DFT results

- Ni4GaGe3 in Pmc21: r²SCAN, from the Fermi surface ⟨ħω_p⟩ 4.46 eV
- BaMg2Sb2 in P-3m1: G0W0@r²SCAN, before the exciton calculated G₀W₀ quasiparticle gap (excitonic effects neglected) 1.73 eV
- ZnAlSbSe in R3m, (11-20)-oriented surface: r²SCAN+rVV10 surface energy 0.56 J/m2
- Co(VO)2(PO4)2 in P21/c: r²SCAN+U magnetic moment per atom 0.00 μ_B/atom
- Ba2BiSb2 in Immm, temperature: 700: PET-MAD corrected by r²SCAN+rVV10, by heating in classical dynamics lowest temperature at which the thermally averaged structure changes symmetry on heating in MD with a DFT-corrected force field 153 K
- CaNb2N3 in P63/mcm: DFT-r2SCAN volume 11.4 Å^3/atom
- ScTi2Pb in Cmcm: DFT-r2SCAN volume 20.6 Å^3/atom
- double perovskite Cs2AgAsCl6: DFT-HSE06 calculated direct band gap 3.24 eV